compound & symmetry & case & functional & remark & result \\
\hline
tetragonal BaPd$_{4}$SnP$_{2}$ & P4/mmm & Pd$_\text{Sn}^{×}$, supercell of 32 atoms & r²SCAN & - & mean outward shift of the defect site's first shell of neighbours -0.021 Å; largest shift of a host atom 0.048 Å \\
LiCu2TaSe4 & P-42m & - & r²SCAN & - & bulk modulus 23 GPa \\
orthorhombic MgCu$_{2}$O$_{3}$ & Pmmn & Na$_\text{Cu}$, 25% Na-doped & BEEF-vdW & - & density of states within about 0.4 eV of the Fermi level 0.327 states/eV per atom \\
K2CaBr4 & C2/m & - & DFT-LDA & - & calculated smallest direct gap 4.109 eV \\
ScHfN & P3m1 & neutral Sc vacancy, 27-atom cell & r²SCAN & - & mean outward shift of the defect site's first shell of neighbours 0.139 Å; largest shift of a host atom 0.142 Å \\
rhombohedral MnB$_{2}$TiO$_{6}$ & R$\bar{3}$ & Al$_\text{B}$, 12.5% Al-doped & r2SCAN+rVV10 & - & net spin moment of the cell 20 μB; largest spin moment on one atom 4.417 μB \\
trigonal Ba$_{2}$Ag & P$\bar{3}$m1 & (10$\bar{1}$0) surface plane, 12.3 Å slab & HSE & doubtful: it includes the strain energy of another functional's geometry & surface energy 0.37 J/m2 \\
cubic Ti$_{2}$MoAu & Fm$\bar{3}$m & (110) surface plane, 8.9 Å slab & PET-OMAD-S (machine-learned potential) & - & surface energy 2.03 J/m2 \\